DFT (PBEsol) run on NiPbBi2 [Pnma], (103) surface, no spin finished: γ_surf = 0.28 J m⁻²
r2SCAN meta-GGA run on Y3RuO7 [C2221], (011) surface finished: γ_surf = 1.05 J m⁻²
r2SCAN meta-GGA run on La2Mg2O12SbSr2Ta [P1, triclinic], (110) slab (remark: may be polar) finished: γ_surf = 1.48 J m⁻²
r2SCAN meta-GGA run on IP7Sr2 [P2_13, cubic], (210) slab (remark: perhaps lowered by a distortion) finished: γ_surf = 0.34 J m⁻²
r2SCAN meta-GGA run on Fe2Pt3Al [P-3m1], (0001) surface finished: γ_surf = 1.35 J m⁻²
r2SCAN meta-GGA run on Ag2CuO4P [P1, triclinic], (1-10) slab finished: γ_surf = 0.52 J m⁻²
r2SCAN meta-GGA run on LaO6Ta2 [R32, rhombohedral], (11-23) slab finished: γ_surf = 1.22 J m⁻²
r2SCAN meta-GGA run on CoNiSi4 [R-3m], (0001) surface, no spin finished: γ_surf = 1.50 J m⁻²
r2SCAN meta-GGA run on BiCaLaO6Sr [Pc, monoclinic], (11-3) slab finished: γ_surf = 1.07 J m⁻²
r2SCAN meta-GGA run on Cu15Nb4S20Ta [R3m, rhombohedral], (11-20) slab finished: γ_surf = 0.71 J m⁻²
r2SCAN meta-GGA run on Ga2MgRh [Cmcm, orthorhombic], (111) slab finished: γ_surf = 1.14 J m⁻²
r2SCAN meta-GGA run on Sr2Sc7Hf2In3C3O2 [P4mm], (001) surface finished: γ_surf = 0.37 J m⁻²
r2SCAN meta-GGA run on Fe8Sc3Ta [P-4m2, tetragonal], (101) slab finished: γ_surf = 2.36 J m⁻²
r2SCAN+rVV10 run on AsBe2Br [I-42d, tetragonal], (211) slab finished: γ_surf = 0.69 J m⁻²
r2SCAN meta-GGA run on Al3H4F5 [C2/c], (11-2) surface finished: γ_surf = 0.76 J m⁻²
r2SCAN meta-GGA run on perovskite gadolinium orthogallate, (001) slab finished: γ_surf = 1.49 J m⁻²
r2SCAN meta-GGA run on GaMg2Pt [Fm-3m, cubic], (210) slab finished: γ_surf = 0.76 J m⁻²
r2SCAN meta-GGA run on LaMo2O8Tl [I-4, tetragonal], (123) slab (remark: perhaps lowered by a distortion) finished: γ_surf = 0.43 J m⁻²
r2SCAN+rVV10 run on Ba3AuO4 [Cmmm], (001) surface finished: γ_surf = 0.70 J m⁻²
r2SCAN+rVV10 run on Zn2SbI [I-42d], (110) surface finished: γ_surf = 0.38 J m⁻²
r2SCAN meta-GGA run on Mo7Nb [P4/mmm, tetragonal], (111) slab finished: γ_surf = 3.31 J m⁻²
r2SCAN meta-GGA run on Al3F12Pd [P-1, triclinic], (10-2) slab finished: γ_surf = 0.78 J m⁻²
r2SCAN meta-GGA run on K5Tl(CN2)3 [P1], (010) surface finished: γ_surf = 0.30 J m⁻²
r2SCAN meta-GGA run on Al2BeO6Si [Pmna, orthorhombic], (001) slab finished: γ_surf = 1.63 J m⁻²
r2SCAN meta-GGA run on Co5Pt4 [I4/mmm, tetragonal], (105) slab finished: γ_surf = 2.06 J m⁻²
r2SCAN meta-GGA run on Lu2C [P-3m1], (10-13) surface finished: γ_surf = 1.55 J m⁻²
r2SCAN meta-GGA run on BPd4Sr [P6/mmm, hexagonal], (10-11) slab finished: γ_surf = 1.34 J m⁻²
r2SCAN meta-GGA run on In4O12Sn3 [P-1, triclinic], (01-1) slab finished: γ_surf = 1.09 J m⁻²
r2SCAN meta-GGA run on orthorhombic perovskite CuNdO3, (121) slab, different surface termination finished: γ_surf = 1.42 J m⁻²
r2SCAN meta-GGA run on BaGeSi3Sr [Pnma, orthorhombic], (100) slab finished: γ_surf = 0.58 J m⁻²
r2SCAN+rVV10 run on InSeS [P21/c], (12-1) surface finished: γ_surf = 0.49 J m⁻²
r2SCAN meta-GGA run on AlGa2IrO6 [P2_1/m, monoclinic], (100) slab finished: γ_surf = 0.95 J m⁻²